{"compound": "SiO2 etching in water (cluster Si(OH)3-OSiH3, Si-O bond broken by 2 HF)", "system": "3 further explicit waters, etchant at 1 mol/L, its parts already together, associative path", "method": "ωB97M-V/SMD//B3LYP-D4", "remark": "this method missed its lab check", "gas-phase electronic part of the Gibbs energy barrier at 25 °C [kJ/mol]": -29.3, "continuum solvation part of the Gibbs energy barrier at 25 °C [kJ/mol]": 12.0, "zero-point part of the Gibbs energy barrier at 25 °C [kJ/mol]": 15.4, "thermal enthalpy part of the Gibbs energy barrier at 25 °C [kJ/mol]": -3.5, "entropic (-TΔS) part of the Gibbs energy barrier at 25 °C [kJ/mol]": 62.6}
{"compound": "the aqueous cleavage of the Si-N bond of SiH-NH at a corner of the cage Si4(NH)6, whose other corners bear H (a cluster model of silicon nitride) by H3PO4", "system": "3 further explicit waters, etchant at 1 mol/L, direct path with no adduct", "method": "ωB97M-V/SMD//B3LYP-D4", "remark": "this method missed its lab check; ωB97M-V's Si-N barriers are far below those from measured etch rates", "gas-phase electronic part of the Gibbs energy barrier at 25 °C [kJ/mol]": -7.0, "continuum solvation part of the Gibbs energy barrier at 25 °C [kJ/mol]": 19.4, "zero-point part of the Gibbs energy barrier at 25 °C [kJ/mol]": -3.8, "thermal enthalpy part of the Gibbs energy barrier at 25 °C [kJ/mol]": -5.2, "entropic (-TΔS) part of the Gibbs energy barrier at 25 °C [kJ/mol]": 12.2}
{"compound": "the aqueous cleavage of the Si-N bond of Si(NHSiH3)2(OH)-NHSiH3 (a cluster model of silicon nitride) by F⁻ with NH4⁺", "system": "3 further explicit waters, etchant at 1 mol/L, its parts already together, associative path", "method": "ωB97M-V/SMD//B3LYP-D4", "remark": "this method missed its lab check; a lower path may exist; ωB97M-V's Si-N barriers are far below those from measured etch rates", "gas-phase electronic part of the Gibbs energy barrier at 25 °C [kJ/mol]": -13.8, "continuum solvation part of the Gibbs energy barrier at 25 °C [kJ/mol]": 26.0, "zero-point part of the Gibbs energy barrier at 25 °C [kJ/mol]": 10.4, "thermal enthalpy part of the Gibbs energy barrier at 25 °C [kJ/mol]": -0.9, "entropic (-TΔS) part of the Gibbs energy barrier at 25 °C [kJ/mol]": 57.2}
{"compound": "HF-induced Ge-H cleavage in Ge(GeH3)F2-H (Ge cluster model, aqueous)", "system": "3 further explicit waters, etchant at 1 mol/L, associative path", "method": "ωB97M-V/SMD//B3LYP-D4", "remark": "this method missed its lab check; ωB97M-V's barriers for Ge and SiGe are far above those from measured etch rates", "gas-phase electronic part of the Gibbs energy barrier at 25 °C [kJ/mol]": 62.4, "continuum solvation part of the Gibbs energy barrier at 25 °C [kJ/mol]": 11.7, "zero-point part of the Gibbs energy barrier at 25 °C [kJ/mol]": -4.8, "thermal enthalpy part of the Gibbs energy barrier at 25 °C [kJ/mol]": 2.7, "entropic (-TΔS) part of the Gibbs energy barrier at 25 °C [kJ/mol]": 44.8}
{"compound": "the aqueous cleavage of the Si-O bond of Si(OH)2-O in the ring Si(OH)2O(Si(OH)2O)3 (a cluster model of SiO2) by OH⁻", "system": "3 further explicit waters, etchant at 1 mol/L, associative path", "method": "ωB97M-V/SMD//B3LYP-D4", "remark": "this method missed its lab check", "gas-phase electronic part of the Gibbs energy barrier at 25 °C [kJ/mol]": 25.8, "continuum solvation part of the Gibbs energy barrier at 25 °C [kJ/mol]": 14.6, "zero-point part of the Gibbs energy barrier at 25 °C [kJ/mol]": 5.0, "thermal enthalpy part of the Gibbs energy barrier at 25 °C [kJ/mol]": -4.2, "entropic (-TΔS) part of the Gibbs energy barrier at 25 °C [kJ/mol]": 9.9}
{"compound": "aqueous HF + H3O⁺ etch step on an oxidized Ti nitride surface (cluster TiF3-NH2, Ti-N bond broken)", "system": "3 further explicit waters, etchant at 1 mol/L, its parts already together, a path on which the metal first binds the new group", "method": "ωB97M-V/SMD//B3LYP-D4", "remark": "this method missed its lab check; the metal has fewer neighbors than in many solids, so may react far more easily than its film; the metal may hold too few waters; ωB97M-V's barriers on metals are below measured ones", "gas-phase electronic part of the Gibbs energy barrier at 25 °C [kJ/mol]": 109.6, "continuum solvation part of the Gibbs energy barrier at 25 °C [kJ/mol]": -50.3, "zero-point part of the Gibbs energy barrier at 25 °C [kJ/mol]": 1.3, "thermal enthalpy part of the Gibbs energy barrier at 25 °C [kJ/mol]": -1.6, "entropic (-TΔS) part of the Gibbs energy barrier at 25 °C [kJ/mol]": 3.5}
{"compound": "cleavage of the Si(OH)2-Si backbond by HF2⁻ in water on an edge of the H-capped Si10 cage model of Si(100)", "system": "3 further explicit waters, etchant at 1 mol/L, associative path", "method": "ωB97M-V/SMD//B3LYP-D4", "remark": "this method missed its lab check", "gas-phase electronic part of the Gibbs energy barrier at 25 °C [kJ/mol]": -123.5, "continuum solvation part of the Gibbs energy barrier at 25 °C [kJ/mol]": 106.6, "zero-point part of the Gibbs energy barrier at 25 °C [kJ/mol]": 8.4, "thermal enthalpy part of the Gibbs energy barrier at 25 °C [kJ/mol]": -2.6, "entropic (-TΔS) part of the Gibbs energy barrier at 25 °C [kJ/mol]": 61.8}
{"compound": "the aqueous cleavage of the Sn-O bond of Sn(OH)3-OSi(OH)3 (a cluster model of a silicate of Sn) by acid hydrolysis with H3O⁺", "system": "3 further explicit waters, etchant at 1 mol/L, hydrolysis", "method": "ωB97M-V/SMD//B3LYP-D4", "remark": "this method missed its lab check; the metal has fewer neighbors than in many solids, so may react far more easily than its film; the metal may hold too few waters; ωB97M-V's barriers on metals are below measured ones; forms with a further bridge, which can be much lower, were left out", "gas-phase electronic part of the Gibbs energy barrier at 25 °C [kJ/mol]": 83.3, "continuum solvation part of the Gibbs energy barrier at 25 °C [kJ/mol]": -37.4, "zero-point part of the Gibbs energy barrier at 25 °C [kJ/mol]": -1.4, "thermal enthalpy part of the Gibbs energy barrier at 25 °C [kJ/mol]": -1.7, "entropic (-TΔS) part of the Gibbs energy barrier at 25 °C [kJ/mol]": 2.4}
{"compound": "aqueous HO2⁻ oxidation of the Si–Ge bond in SiGe below its native oxide (modeled by the cluster Si(OSiH3)(GeH3)2-GeH3)", "system": "3 further explicit waters, etchant at 1 mol/L, multistep oxidation", "method": "ωB97M-V/SMD//B3LYP-D4", "remark": "this method missed its lab check; rough, as its top isn't a saddle; ωB97M-V's barriers for Ge and SiGe are far above those from measured etch rates", "gas-phase electronic part of the Gibbs energy barrier at 25 °C [kJ/mol]": -26.5, "continuum solvation part of the Gibbs energy barrier at 25 °C [kJ/mol]": -6.5, "zero-point part of the Gibbs energy barrier at 25 °C [kJ/mol]": 6.6, "thermal enthalpy part of the Gibbs energy barrier at 25 °C [kJ/mol]": 3.6, "entropic (-TΔS) part of the Gibbs energy barrier at 25 °C [kJ/mol]": 47.3}
{"compound": "the aqueous cleavage of the Si-O bond of Si(OH)F2-OSi(OH)3 (a cluster model of SiO2) by acid hydrolysis with H3O⁺", "system": "3 further explicit waters, etchant at 1 mol/L, associative path", "method": "ωB97M-V/SMD//B3LYP-D4", "remark": "this method missed its lab check; probably too high, as the hydronium must stay beside the bond", "gas-phase electronic part of the Gibbs energy barrier at 25 °C [kJ/mol]": 5.7, "continuum solvation part of the Gibbs energy barrier at 25 °C [kJ/mol]": 7.4, "zero-point part of the Gibbs energy barrier at 25 °C [kJ/mol]": 1.6, "thermal enthalpy part of the Gibbs energy barrier at 25 °C [kJ/mol]": -4.4, "entropic (-TΔS) part of the Gibbs energy barrier at 25 °C [kJ/mol]": 64.1}
{"compound": "the aqueous cleavage of the Si-O bond of Si(CH3)3-OSi(CH3)3 by OH⁻", "system": "3 further explicit waters, etchant at 1 mol/L, associative path", "method": "ωB97M-V/SMD//B3LYP-D4", "remark": "this method missed its lab check", "gas-phase electronic part of the Gibbs energy barrier at 25 °C [kJ/mol]": -39.9, "continuum solvation part of the Gibbs energy barrier at 25 °C [kJ/mol]": 50.1, "zero-point part of the Gibbs energy barrier at 25 °C [kJ/mol]": 15.6, "thermal enthalpy part of the Gibbs energy barrier at 25 °C [kJ/mol]": -1.7, "entropic (-TΔS) part of the Gibbs energy barrier at 25 °C [kJ/mol]": 58.5}
{"compound": "Si–N bond-breaking reaction of Si(NH2)3-NH2 (a cluster representing silicon nitride) with HF and H3PO4 in water", "system": "3 further explicit waters, etchant at 1 mol/L, its parts already together, associative path", "method": "ωB97M-V/SMD//B3LYP-D4", "remark": "this method missed its lab check; ωB97M-V's Si-N barriers are far below those from measured etch rates", "gas-phase electronic part of the Gibbs energy barrier at 25 °C [kJ/mol]": 72.4, "continuum solvation part of the Gibbs energy barrier at 25 °C [kJ/mol]": 51.7, "zero-point part of the Gibbs energy barrier at 25 °C [kJ/mol]": -12.0, "thermal enthalpy part of the Gibbs energy barrier at 25 °C [kJ/mol]": 1.5, "entropic (-TΔS) part of the Gibbs energy barrier at 25 °C [kJ/mol]": -5.5}
{"compound": "the aqueous cleavage of the Si-O bond of Si(NH2)3-OSiH3 (a cluster model of silicon oxynitride) by F⁻", "system": "3 further explicit waters, etchant at 1 mol/L, associative path", "method": "ωB97M-V/SMD//B3LYP-D4", "remark": "this method missed its lab check", "gas-phase electronic part of the Gibbs energy barrier at 25 °C [kJ/mol]": -56.1, "continuum solvation part of the Gibbs energy barrier at 25 °C [kJ/mol]": 59.3, "zero-point part of the Gibbs energy barrier at 25 °C [kJ/mol]": 9.4, "thermal enthalpy part of the Gibbs energy barrier at 25 °C [kJ/mol]": -2.9, "entropic (-TΔS) part of the Gibbs energy barrier at 25 °C [kJ/mol]": 59.6}
{"compound": "the aqueous cleavage of the Si-N bond of Si(NHSiH3)3-NH2 (a cluster model of silicon nitride) by NH2OH (by its O)", "system": "3 further explicit waters, etchant at 1 mol/L, associative path", "method": "ωB97M-V/SMD//B3LYP-D4", "remark": "this method missed its lab check; ωB97M-V's Si-N barriers are far below those from measured etch rates", "gas-phase electronic part of the Gibbs energy barrier at 25 °C [kJ/mol]": 29.9, "continuum solvation part of the Gibbs energy barrier at 25 °C [kJ/mol]": -23.3, "zero-point part of the Gibbs energy barrier at 25 °C [kJ/mol]": 8.6, "thermal enthalpy part of the Gibbs energy barrier at 25 °C [kJ/mol]": -2.1, "entropic (-TΔS) part of the Gibbs energy barrier at 25 °C [kJ/mol]": 58.9}
{"compound": "aqueous cleavage of the Si-O bond of Si(OH)3-OSiH3 (a cluster model of SiO2) by water (helped by NH4⁺)", "system": "3 further explicit waters, etchant at 1 mol/L, associative path", "method": "ωB97M-V/SMD//B3LYP-D4", "remark": "this method missed its lab check", "gas-phase electronic part of the Gibbs energy barrier at 25 °C [kJ/mol]": 60.6, "continuum solvation part of the Gibbs energy barrier at 25 °C [kJ/mol]": -54.4, "zero-point part of the Gibbs energy barrier at 25 °C [kJ/mol]": 19.1, "thermal enthalpy part of the Gibbs energy barrier at 25 °C [kJ/mol]": -7.6, "entropic (-TΔS) part of the Gibbs energy barrier at 25 °C [kJ/mol]": 68.9}
{"compound": "HF2⁻-induced Si–Si bond breaking in water at a SiH-Si vertex of the H-passivated Si10 cage mimicking Si(111)", "system": "3 further explicit waters, etchant at 1 mol/L, associative path", "method": "ωB97M-V/SMD//B3LYP-D4", "remark": "this method missed its lab check; a lower path may exist", "gas-phase electronic part of the Gibbs energy barrier at 25 °C [kJ/mol]": -9.9, "continuum solvation part of the Gibbs energy barrier at 25 °C [kJ/mol]": 77.0, "zero-point part of the Gibbs energy barrier at 25 °C [kJ/mol]": -2.2, "thermal enthalpy part of the Gibbs energy barrier at 25 °C [kJ/mol]": 5.5, "entropic (-TΔS) part of the Gibbs energy barrier at 25 °C [kJ/mol]": 42.4}